Calculated properties

Q: What does r2SCAN+rVV10 give for Hf substituting for Nb at a (11-20)-oriented 180° domain wall in R3c LiNbO3 (Y wall, defect charge -1, fractional position (0, 0, 0) in the non-polar parent's rhombohedral cell, areal density one defect per 82 Å²) (remark: not checked against measurements)?
A: The domain-wall motion barrier without the defect, for the same wall area is 0.212 eV.

Task: estimate the scalar-relativistic Hartree-Fock result for the selenium–zirconium neutral-atom pair in isolation (lowest electronic state found, relative to the separated-atom limit) (remark: not checked against measurements).
Answer: energy relative to the separated atoms at R = 0.7 Å 656.9 eV, energy relative to the separated atoms at R = 0.8 Å 405.6 eV, energy relative to the separated atoms at R = 0.9 Å 263.2 eV, energy relative to the separated atoms at R = 1 Å 174.6 eV, energy relative to the separated atoms at R = 1.1 Å 116.4 eV and energy relative to the separated atoms at R = 1.2 Å 77.65 eV

Q: What does ωB97M-V/SMD//B3LYP-D4 give for Ge–O bond scission by HCl in water for GeH(GeH3)2–OH (a cluster model of Ge) (1 M pre-complexed etchant, +3 explicit H2O, associative route) (remark: this method missed its lab check)?
A: The electronic energy ΔE of the prereaction complex referenced to the free reactants is -49.3 kJ/mol, the electronic energy of the first transition state (Ge–Cl bond formation with 2 hydrogen transfers) with respect to the isolated reactants is -29.6 kJ/mol, the ΔE_elec of the intermediate (adduct) vs. separated reactants is -65.1 kJ/mol and the electronic energy change from the isolated reactants to the product complex is -66.0 kJ/mol.

Q: What does rev-vdW-DF2 give for the elementary step Al(CH3)* + * → Al* + CH3* on NiAl(110) (Al/Ni termination) (remark: this method puts whole depositions too far uphill)?
A: The ΔE of reaction with adsorbates at infinite separation is 1.26 eV.

Task: estimate the transition-state theory with Eckart tunneling on PW6B95-D3(BJ)//ωB97X-D3(BJ) result for the formation of AlF2 and SiCl3F from AlF3 and SiCl3 via gas-phase abstraction (remark: a lower saddle may exist).
Answer: log₁₀ of the rate coefficient in cm³ molecule⁻¹ s⁻¹ at 100 °C in the high-pressure limit -17.0, log₁₀ of the rate coefficient in cm³ molecule⁻¹ s⁻¹ at 200 °C in the high-pressure limit -16.5, log₁₀ of the rate coefficient in cm³ molecule⁻¹ s⁻¹ at 300 °C in the high-pressure limit -16.1 and log₁₀ of the rate coefficient in cm³ molecule⁻¹ s⁻¹ at 400 °C in the high-pressure limit -15.8

Q: What does ωB97M-V//ωB97X-D3(BJ) give for the gas-phase dissociative ionization e⁻ + BMe(NMe3) → BMe + NMe3⁺ + 2 e⁻ (remark: not checked against measurements)?
A: The thermodynamic energy threshold E_thr at 0 K is 8.22 eV.

Q: What does rev-vdW-DF2 give for CHCHCHCHCHCO adsorbed on Rh(111)?
A: The shortest C–Rh bond length between adsorbate and surface is 2.01 Å, the shortest O–Rh bond length between adsorbate and surface is 2.11 Å, the longest intra-adsorbate C-C bond length is 1.46 Å and the C–O bond distance in the adsorbate is 1.28 Å.

Task: estimate the HSE06 (partly with r2SCAN force constants) + T-matrix and Boltzmann transport result for an arsenic substitutional on phosphorus (As_P) in GaP (defect conc. 1E20/cm³, charge 0) (remark: the same calculation in r2SCAN missed its lab check).
Answer: κ_ph at T = 200 K 106 W/m-K, κ_ph at T = 400 K 54.3 W/m-K and κ_ph at T = 600 K 36.4 W/m-K